First-principles data

| compound | space group | case | functional | remark | result | experiment |
|---|---|---|---|---|---|---|
| Fe₂CuAl₃ | No. 123 | -1.5% strain applied along the [110] axis | DFT-r2SCAN | - | near-Fermi-level density of states (DOS, window half-width ≈ 0.2 eV) 0.648 states/eV per atom; spin polarization around the Fermi energy -20.24 %; largest single-site spin moment (m_max) 0.096 Bohr magnetons; strain energy 2.693 meV per atom; axial stress under uniaxial loading (tensile positive) -4.694 GPa | - |
| BaSr3Zn2 | P4mm | +1% uniaxial strain along [001] | v2-sregTM | - | near-Fermi-level density of states (DOS, window half-width ≈ 0.2 eV) 0.880 states/eV per atom | - |
| Pd2Ag2Al | I4/mmm | - | MS-PBEl | - | near-Fermi-level density of states (DOS, window half-width ≈ 0.2 eV) 0.259 states/eV per atom | - |
| Ti₂RhPtIn₂ | No. 187 | - | DFT-HSE06 | - | near-Fermi-level density of states (DOS, window half-width ≈ 0.2 eV) 0.358 states/eV per atom; Hill-averaged shear modulus G_H 37.71 GPa; isotropic Young's modulus in the Voigt–Reuss–Hill (VRH) scheme 104.8 GPa; stiffness matrix element C11 246.3 GPa; stiffness matrix element C12 167.0 GPa; stiffness matrix element C13 73.97 GPa | - |
| CoSn2 | I4/mcm | +2.4% uniaxial strain along [100], other dimensions held | DFT-HSE06 | - | near-Fermi-level density of states (DOS, window half-width ≈ 0.2 eV) 0.323 states/eV per atom; strain energy 7.419 meV per atom; axial stress under uniaxial loading (tensile positive) 5.300 GPa | - |
| Cd3Sn2Te5 | C2/m | - | DFT-PBEsol | - | near-Fermi-level density of states (DOS, window half-width ≈ 0.2 eV) 0.220 states/eV per atom | - |
| Ti2Cr | Cmcm | - | DFT (LDA) | - | near-Fermi-level density of states (DOS, window half-width ≈ 0.2 eV) 1.254 states/eV per atom | - |
| Pd₄Si | No. 65 | - | optPBE-vdW | - | near-Fermi-level density of states (DOS, window half-width ≈ 0.2 eV) 0.436 states/eV per atom | - |
| La₂AsO₂ | No. 139 | - | DFT-r2SCAN | - | near-Fermi-level density of states (DOS, window half-width ≈ 0.2 eV) 0.209 states/eV per atom; Hill-averaged shear modulus G_H 28.10 GPa; isotropic Young's modulus in the Voigt–Reuss–Hill (VRH) scheme 74.16 GPa; stiffness matrix element C11 125.3 GPa; stiffness matrix element C12 56.50 GPa; stiffness matrix element C13 36.40 GPa | - |
| fcc Cu | - | +1% strain applied along the [110] axis | DFT-PBEsol | - | near-Fermi-level density of states (DOS, window half-width ≈ 0.2 eV) 0.300 states/eV per atom; avg. Fermi velocity v_F 10.84 10⁵ m/s; Drude ħω_p (rms average over x, y and z) 9.047 eV; direction-averaged ρλ 6.544 10⁻¹⁶ Ω m²; strain energy 0.522 meV per atom; axial stress under uniaxial loading (tensile positive) 1.441 GPa | unstrained Cu (Fm-3m): plasma energy 9.3 eV (bulk, Drude parameter) |
| Zn₂Ga | No. 164 | - | r²SCAN-L | doubtful: the k-mesh, or the interpolation on it, may be too coarse | near-Fermi-level density of states (DOS, window half-width ≈ 0.2 eV) 0.276 states/eV per atom | - |
| Sr₄AgAs | No. 10 | in the Ba₄AgAs lattice | optB88-vdW+U | - | near-Fermi-level density of states (DOS, window half-width ≈ 0.2 eV) 0.764 states/eV per atom | - |
| Mo₄V₂C₃ | No. 157 | - | DFT (LDA) | - | near-Fermi-level density of states (DOS, window half-width ≈ 0.2 eV) 0.499 states/eV per atom | - |
| Fe₅Pb | No. 164 | - | DFT-PBEsol | - | near-Fermi-level density of states (DOS, window half-width ≈ 0.2 eV) 0.672 states/eV per atom; spin polarization around the Fermi energy -20.57 %; Hill-averaged shear modulus G_H 57.90 GPa; isotropic Young's modulus in the Voigt–Reuss–Hill (VRH) scheme 154.3 GPa; stiffness matrix element C11 286.5 GPa; stiffness matrix element C12 118.0 GPa | - |
| MgLu₃O | No. 221 | in the MgLa₃O lattice | DFT-PBEsol | - | near-Fermi-level density of states (DOS, window half-width ≈ 0.2 eV) 0.793 states/eV per atom; Drude ħω_p (rms average over x, y and z) 3.283 eV; direction-averaged ρλ 18.38 10⁻¹⁶ Ω m² | - |
| ordered Si₀.₅Ge₀.₁₂₅Sn₀.₃₇₅ | No. 160 | (0001) plane strained biaxially by -1% | DFT-PBEsol | - | near-Fermi-level density of states (DOS, window half-width ≈ 0.2 eV) 0.213 states/eV per atom; strain energy 2.073 meV per atom; mean in-plane normal stress in the tension-positive convention -1.205 GPa | - |